Calculated properties

compound; space group; system; functional; remark; result
amorphous TiO2 with 4.1 OH per nm², carrying the product of O-H* + MoF6 → O-MoF5* + HF (with that O pulled off the surface in the product's settled form); -; reaction MoOF5* + H2 → MoHOF4* + HF, 1.46 nm² cell; rev-vdW-DF2//r2SCAN+rVV10; "not checked against measurements; one patch of a glass that a learned potential made; the adsorbed and transition states count from slightly different forms of the surface; the precursor's own reaction is doubtful; the reference surface relaxed to a lower form; the surface rearranged as it relaxed"; ETS − EIS, with the adsorbed state as initial state (IS) 1.48 eV
O2 interstitial in amorphous In-Ga oxide with a cation ratio of In:Ga = 2:1; -; at a site beside a void where it rests at charge 0 as a triplet O2 molecule, with O bonded to In at 2.40 Å, and O bonded to In at 2.63 Å; r2SCAN meta-GGA; "a learned potential made the glass; not checked against measurements, and a related check on crystals missed; one site in one model"; effective electron correlation energy (U) 0.77 eV
the aqueous cleavage of the Sn-N bond of Sn(OH)3-NHSn(OH)3 (a cluster model of the oxidised surface of a nitride of Sn) by F⁻; -; 3 further explicit waters, etchant at 1 mol/L, a path on which the metal first binds the new group; LC-ωPBE-D3(BJ)/SMD//B3LYP-D4; "this method missed its lab check; the change with temperature is unreliable; the metal has fewer neighbors than in many solids, so may react far more easily than its film; the metal may hold too few waters; ωB97M-V's barriers on metals are below measured ones; forms with a further bridge, which can be much lower, were left out"; log10 of the Eyring rate constant per bond (s⁻¹) at 80 °C and 1 M etchant 1.8
OH-terminated amorphous SiO2 (4.1 OH nm⁻²); -; "reaction O-H* + HfCl4 → O-HfCl3* + HCl at a full inhibitor layer of trimethoxy(propyl)silane (bound by Si(nPr)(OMe)3 + H* → SiC5H13O2* + CH4O; 2.8 per nm²), less one molecule per cell,, A = 1.45 nm² per cell"; rev-vdW-DF2//r2SCAN+rVV10; "not checked against measurements; an unconfirmed saddle; one patch of a glass that a learned potential made; the slab has a lower form"; "ETS − E(separated reactants) -0.63 eV; ETS − EIS, with the adsorbed state as initial state (IS) 0.41 eV; shift of the transition-state energy by the inhibitor, inhibited less uninhibited surface, each at its best site -0.16 eV"
CaHfO3 with the defect pyrochlore structure; -; stress σ = 0; HSE06 on r2SCAN+rVV10 geometries; "not checked against measurements; the defect-pyrochlore cell is probably only metastable; the defect-pyrochlore cell is partly reconstructed; the defect-pyrochlore cell's phonons weren't tested"; total energy with respect to the perovskite phase 1170.9 meV per formula unit
Ru substituted at the Ni position in non-crystalline Ni50Ta50; -; averaged over sites; RPBE on r2SCAN geometries; "the same calculation in r2SCAN missed its lab check; a learned potential made the glass; only 2 sites gave a value; sites were chosen for an easy hop of the host's atom"; ΔEa vs Ni self-diffusion, vacancy hop (barrier difference − binding) -0.32 eV
bare (0001) face of beta-Si3N4; -; "F atom (in F4W; bonded to W; one of 3 alike) of reacted WF6 (split into F4W (on N and Si) and 2 × F (on Si)), 0.67 nm⁻² coverage"; HSE06 ΔSCF on r2SCAN+rVV10 geometries; "not checked against measurements; the surface is metastable, as it has a lower form; other products may be lower; less sure, as electrons probably drifted into a level that the hole pulls down"; ΔBE(F 1s) vs. F bonded to W in WF6(g) -1.22 eV
10-cation-layer free-standing (0001) slab of hexagonal wurtzite GaN (P63mc); -; (2×2) surface cell, OH⁻ on the positive face and H⁺ on the negative face, 3 of each added per 35 Å²; r2SCAN+rVV10; not checked against measurements; "mean d(M–N_4c) at the P⁺ surface 1.95 Å; mean net Bader charge of N coordinated to 4 metal atoms at the positive polar face -1.60 e; avg. OH–cation bond length (OH bound to 1 cation, positive polar face) 1.84 Å; average Bader charge of OH coordinated to 1 cation on the positively polarized surface -0.66 e; mean distance from OH to its 2 neighboring cations at the surface with positive polarization charge 2.01 Å; mean q_Bader of OH bound to 2 cations (P+ surface) -0.63 e"
WO2Cl(ads) on W(110); -; -; rev-vdW-DF2; -; "shortest bond from adsorbate W to surface W 2.60 Å; minimum adsorbate–surface O–W distance 2.03 Å; intramolecular W–Cl bond length of the adsorbed species 2.30 Å; longest intra-adsorbate W-O bond length 2.20 Å"
Cu2O(100) with 5.6 bridging OH per nm² (a model of copper's native oxide) versus amorphous SiO2 with 4.1 OH per nm²; -; "initial uptake of tricarbonyl(trimethylenemethane)ruthenium after the inhibitor acetylacetone (enol) (100 Pa; a layer with a one-molecule gap in each cell wherever it stays), precursor at 10 Pa"; transition-state theory on HSE06-D3(BJ)//r2SCAN+rVV10 (no better than guessing on published processes); "r2SCAN+rVV10 missed its lab check on sticking probabilities; first steps on ideal surfaces, not a film's selectivity; one patch of a glass that a learned potential made; the limits are for a further step that takes 1 s or no time; the reference surface relaxed to a lower form; the slab has a lower form; this approach missed its lab check on selectivity; uptake on oxidised Cu is rough"; "lower bound on log₁₀(r_Cu,ox/r_SiO2) for oxidized Cu at 150 °C -14.3; lower bound on log₁₀(r_Cu,ox/r_SiO2) for oxidized Cu at 250 °C -13.4; lower bound on log₁₀(r_Cu,ox/r_SiO2) for oxidized Cu at 350 °C -11.2; upper end of the estimated range of log10 of the oxidized Cu to SiO2 uptake rate ratio at 150 °C -7.3; upper end of the estimated range of log10 of the oxidized Cu to SiO2 uptake rate ratio at 250 °C -3.7; upper end of the estimated range of log10 of the oxidized Cu to SiO2 uptake rate ratio at 350 °C -0.9"
3C-SiC; F-43m; substitutional Ga on the C site, defects of charge -1 at 1 × 10²⁰ cm⁻³, no scattering by free electrons or holes; r2SCAN + T-matrix and Boltzmann transport; "this method missed its lab check on dopants that give free carriers; the defect's scattering is probably a little low; may not be converged in the phonon mesh"; "lattice thermal conductivity (LTC) at T = 200 K 302 W/m·K; lattice thermal conductivity (LTC) at T = 400 K 168 W/m·K; lattice thermal conductivity (LTC) at T = 600 K 120 W/m·K"
the reaction IrCp(CO)2* + H* → Ir(CO)2* + CpH* on Ir(211); -; -; harmonic transition-state theory on rev-vdW-DF2; "this method missed its lab check on barriers; a pose with a barely broken bond is lower; the saddle is only one stage's, and another may be higher; DFT didn't follow the whole path"; "log10 of the site-normalized forward rate constant in s⁻¹ at unit coverages, 200 °C 2.0; log10 of the site-normalized forward rate constant in s⁻¹ at unit coverages, 300 °C 4.0; log10 of the site-normalized forward rate constant in s⁻¹ at unit coverages, 400 °C 5.4"
Mo(C6H6) on Si-terminated hexagonal MoSi2(10-11); -; -; optB88-vdW//rev-vdW-DF2; the same calculation in rev-vdW-DF2 missed its lab check; formation energy, ΔE_form, using solid Mo, CH4 gas and H2 gas as references 4.99 eV
complex formation step LaF3(H2O)5 + F⁻ ⇄ LaF4(H2O)3⁻ + 2 H2O in aqueous medium; -; -; r2SCAN-D4/SMD//B3LYP-D4 with no outer waters; "the same calculation in ωB97M-V/SMD missed its lab check; the method's mean absolute error on like measurements is 8.8 log units"; log10 K_assoc at T = 25 °C 12.2
bare C54-TiSi2(001) slab; -; dicarbonyl(methylcyclopentadienyl)(nitrosyl)molybdenum adsorbed, A = 1.57 nm² per cell; rev-vdW-DF2//r2SCAN+rVV10; "not checked against measurements; the adsorbed molecule has a nearly broken bond; the slab has a lower form"; molecular E_ads, negative for exothermic adsorption -4.21 eV
the gas-phase reaction SnH3(OiPr) → SnH3(OH) + propene; -; -; transition-state theory on ωB97M(2)//PBE0-D3(BJ); not checked against measurements; "log10 of the first-order rate coefficient at the high-pressure limit, in s⁻¹, at 200 °C -14.4; log10 of the first-order rate coefficient at the high-pressure limit, in s⁻¹, at 300 °C -9.5; log10 of the first-order rate coefficient at the high-pressure limit, in s⁻¹, at 400 °C -6.0"